Computed values

compound	symmetry	case	theory	remark	result
bare Ru(0001)	-	O atom (bonded to C, and to Ru of the surface) of intact adsorbed tBuCOOH, coverage 0.99 per nm²	PBEsol ΔSCF on r2SCAN+rVV10 geometries	its lab check passed, but had no case like this	core-level O 1s binding energy (from the Fermi level, calibrated to one measured line) 532.19 eV
methylated amorphous SiO2 with 2.8 Si-CH3/nm² and 1.4 OH/nm² (model of SiOCH)	-	imidazole adsorbed, 1.45 nm² surface unit cell, gas-phase pressure of 10 Pa	transition-state theory on optB88-vdW//r2SCAN+rVV10	not checked against measurements; one patch of a glass that a learned potential made; the slab may have a lower form	log10 of the equilibrium fractional coverage by the intact molecule, ignoring reactions (250 °C) -2.4
the reaction cyclo[CH(SiI2)CHCHCHCH]* → cyclo[CH(SiI)CHCHCHCH]* + I* on Si-terminated TaSi2(10-12)	-	-	harmonic transition-state theory on RPBE//rev-vdW-DF2	the surface itself rearranges	log10 of the forward rate constant in s⁻¹ (200 °C) 10.0; log10 of the forward rate constant in s⁻¹ (300 °C) 10.5; log10 of the forward rate constant in s⁻¹ (400 °C) 10.8; log10 of the backward rate constant in s⁻¹ (300 °C, per site at unit coverages) 7.1
gas-phase transition state en route from CrO2Cl2 and H2 to the addition product Cr(OH)2Cl2	-	singlet reaction channel	ωB97X-D3(BJ)	-	magnitude of the imaginary frequency 1662 cm-1; Cr-H distance (additional bond between the two reactants) 2.33 Å; Cr-H Mayer bond order (additional bond between the two reactants) 0.18; total Hirshfeld charge on the first reactant's atoms -0.10 e
Co	P63/mmc, No. 194	carbon interstitial at an ⟨a⟩ edge dislocation with (0001) glide plane, b = 1/3⟨11-20⟩, line direction ⟨1-100⟩, slip plane (0001), one defect per 8.7 Å of dislocation line	RPBE	the same calculation in r2SCAN missed its lab check in other metals	binding energy to the dislocation (positive if they attract) 0.39 eV
LiNbO3-type LiTaO3	-	germanium atom occupying a tantalum lattice site	r2SCAN with HSE06 band edges	a charge may not be stable; a further charge may be stable; this method missed its lab check	lowest stable charge -3 e
elementary step Mo((CH3)3CN)(ads) → Mo(ads) + (CH3)3CN(ads) on the Mo(110) surface	-	-	harmonic transition-state theory on optB88-vdW//rev-vdW-DF2	the same calculation in rev-vdW-DF2 missed its lab check on barriers; the saddle has no imaginary mode on a rigid slab; the barrier may be far too high, as the path may not begin at the reactant's lowest pose	log10 of the backward rate constant in s⁻¹ (300 °C, per site at unit coverages) 5.8
In-Ga-Zn oxide (amorphous, 3:2:1 metal atomic ratio)	-	O atom (bonded to 2 In and 1 Zn; 3.33 Å from the defect) at interstitial H (charge +1; as a hydroxyl; nearest metals Ga at 2.4 Å, In at 2.6 Å, Zn at 2.6 Å, Ga at 2.8 Å and In at 3.1 Å)	LAK on r2SCAN geometries	such values missed their lab check; a learned potential made the glass	quadrupole coupling C_Q of ¹⁷O 5.29 MHz